1. Si3N4(0001) (beta phase) with surface concentrations of 6.0 × 10¹⁴ F/cm² and 6.0 × 10¹⁴ NH/cm², etch step (*N)SiF3 + Cl(g) → *N• + SiClF3(g) (Cl• breaking the last Si-N back bond, from the Si side; once the site has reacted with 2 HF), in-plane supercell area: 1.50 nm2: HSE06-D3(BJ)//r²SCAN+rVV10 with a CCSD(T) cluster correction (remark: this method missed its lab check on barriers; semilocal DFT tends to lower or remove radicals' barriers) reverse barrier (from the adsorbed products) 0.58 eV
2. an O vacancy near the interface of amorphous Al2O3 on amorphous SiO2, 5.2 Å into the amorphous Al2O3 from interface 1, total charge 0, reaction: among the atoms of the O vacancy + H2, a step that breaks Al-O, Al-H, Al-H, Al-O, Al-H and Al-O and forms Al-O, Al-O, Al-O and Al-H: RPBE (remark: one path at one site in one model; a more direct path may be much lower; the climb out of an intermediate well exceeds this barrier; more than one step, with one saddle converged; the products have a lower arrangement; the end differs between HSE06 and r2SCAN; not checked against measurements) reverse barrier 0.25 eV
3. H-terminated InN(0001)-(2×2) with N adatoms, reaction Mg(C5H5)2(g) + H* → MgC5H5* + C5H6(g) (exchange with a surface group; the molecule's C atom bonds to the surface group's H atom, and the rest of the molecule stays on the surface) at a surface N adatom, 1.30 nm² simulation cell: rev-vdW-DF2//r²SCAN+rVV10 (remark: not checked against measurements; a barrierless path may exist; a higher saddle may lie on the way; the saddle covers only a later part of the step; the saddle covers only part of the step) reverse barrier (from the adsorbed products) 0.35 eV
4. hydroxylated α-Al2O3(0001), with 15.3 bridging OH per nm², reaction O-AlMe2* + O3 → O-AlMe(OOOMe)* (oxidant's insertion; following O-H* + AlMe3 → O-AlMe2* + CH4; the grafted Al is bonded to one O and one OH of the surface), 1.37 nm² cell: rev-vdW-DF2//r²SCAN+rVV10 (remark: not checked against measurements; a barrierless path may exist; a lower path may exist; a spin crossing wasn't calculated; its electronic state is in doubt; one determinant describes ozone poorly) reverse barrier (largest rise from a minimum to a saddle) 2.31 eV